Calculated properties

[LDA] ordered Cd0.25Zn0.75Se in #215, In dopant on a Cd site, 1/4 substitution (remark: doubtful: it includes the strain energy of another functional's geometry): substitution energy = 0.89 eV
[r2SCAN] ordered Ga0.75Al0.25As in #38, Be dopant on an Al site, 1/4 substitution (remark: doubtful: it includes the strain energy of another functional's geometry): substitution energy = 1.19 eV